First-principles data

Compound & Symmetry & System & experiment & Functional & Remark & Result \\
\hline
Al1 As1 In2 P2 & I-4m2 & under biaxial strain of +1.6% in the (001) plane & - & M06-SX & - & calculated smallest direct gap 1.774 eV \\
theta-Al2O3 & - & - & band gap = 7.4 eV (θ) & HSE06 & - & calculated band gap 6.6 eV \\
Cd1 Cu2 Se3 Sn1 Te1 & Cm & under biaxial strain of -1.5% in the (010) plane & - & PET-OMAD-S+D3(BJ) (machine-learned potential) & - & lowest optical phonon at the zone centre (negative if imaginary) 35.31 cm⁻¹ \\
As1 Cs1 Li1 Na1 & R3m & - & - & HSE06 & - & calculated smallest direct gap 0.604 eV \\
Br1 Cl3 Cs2 I2 Pb2 & Amm2 & - & - & PBEsol & - & volume 39 Å³/atom \\
Be3 Cd1 S2 Te2 & Pm & - & - & HSE06 & without LO-TO splitting & highest zone-center phonon 581 cm-1 \\
B1 Cl1 Mg2 N2 & C2/c & - & - & PBEsol & - & electron effective mass 0.39 m_e \\
Ba4Li3AgAs4 & Imm2 & on the lattice of Ba4Li3AgP4 & - & PBEsol & doubtful & static dielectric constant 25 \\
In4 Ni1 Pd2 & R-3m & lattice parameters set to Pd2NiSn4 values & - & HSE06 & - & calculated band gap 0.0 eV \\
Eu4 Pd1 Pt1 & C2/m & - & - & r2SCAN & without LO-TO splitting & highest zone-center phonon 116 cm-1 \\
C4 Hf1 Si1 Ti6 & P-6m2 & - & - & vdW-DF2 & - & formation energy -0.7 eV/atom \\
ordered Hf0.5Ti0.5Mn2 & F-43m & - & - & PBEsol & - & lattice constant a 6.770 Å; density 9.549 g/cm³; mean distance to the nearest neighbour 2.527 Å \\
Nb1 Ru4 Sc1 & F-43m & lattice parameters set to ScNbCo4 values & - & HSE06 & without LO-TO splitting & highest zone-center phonon 469 cm-1 \\
CdIrF6 & R-3 & - & - & SevenNet-l3i5 (machine-learned potential) & - & formation energy -1.8 eV/atom \\
NbRhCo2Ni2 & Imm2 & - & - & PBEsol & - & calculated band gap 0.0 eV \\
Al1 Ga1 O8 P2 & C2 & - & - & PBEsol & - & calculated band gap 4.9 eV \\
RbLi2As & R-3m & on the lattice of RbLi2Sb & - & MN15-L & - & calculated smallest direct gap 0.635 eV \\
Cu2 S2 Te2 Zn1 Zr1 & Fmm2 & at 4 GPa & - & mBEEF & - & volume 22 Å³/atom \\
Au1 Cs5 S2 Se1 & P4/mmm & - & - & SevenNet-0 (machine-learned potential) & - & volume 51 Å³/atom \\
As1 Bi1 K2 Mg2 & P4mm & - & - & PBEsol & without LO-TO splitting & highest zone-center phonon 269 cm-1 \\
Au1 Cl1 Na2 & Fm-3m & - & - & r2SCAN & - & volume 22 Å³/atom \\
Mg3 O8 Si2 Zn1 & Cm & uniaxial [001] strain of +3% & - & PBEsol & without LO-TO splitting & highest zone-center phonon 821 cm-1 \\
Mg2Zn3CdS2Se4 & P1 & - & - & r2SCAN & - & electron effective mass 0.18 m_e \\
Ba1 Hf1 N2 & I-42d & - & - & r2SCAN & - & lowest optical phonon at the zone centre (negative if imaginary) 88.23 cm⁻¹ \\
Sc2NiIn & P4/mmm & - & - & PBEsol & - & density of states within about 0.2 eV of the Fermi level 0.615 states/eV per atom; mean Fermi velocity 4.506 10⁵ m/s; shear modulus (Hill average) 43.11 GPa; Young's modulus (Hill average) 112.0 GPa; elastic constant C11 149.6 GPa; elastic constant C12 54.76 GPa \\
Au2 Cu9 Pt1 & P-3m1 & - & - & optPBE-vdW & - & calculated band gap 0.0 eV \\
Bi2 Ca1 Mg3 N6 & P1 & - & - & r2SCAN & doubtful & hole mass (harmonic mean over directions) 2.686 m_e \\
PbSi5 & Imm2 & - & - & SCAN+rVV10 & - & formation energy 0.2 eV/atom \\
Hf3 Si1 & Pm-3m & - & - & HSE06 & - & mean Fermi velocity 4.641 10⁵ m/s \\
N1 O3 Sr2 Ta1 & Cmcm & - & - & HSE06 & - & calculated smallest direct gap 2.017 eV \\
chalcopyrite AgGaSe2 & I-42d & at 1.5 GPa & AgGaSe2 (chalcopyrite, I-42d) at ambient pressure: a = 5.98 Å (300 K), density = 5.84 g/cm³ (X-ray) & HSE06 & - & lattice constant a 5.983 Å; lattice constant c 10.95 Å; density 5.688 g/cm³; mean distance to the nearest neighbour 2.467 Å; shortest distance from Ag to its first shell of neighbours 2.639 Å; longest distance from Ag to its first shell of neighbours 2.639 Å \\
Al1 As2 Bi2 In3 & Fmm2 & - & - & PET-OMAD-S (machine-learned potential) & - & formation energy -0.1 eV/atom \\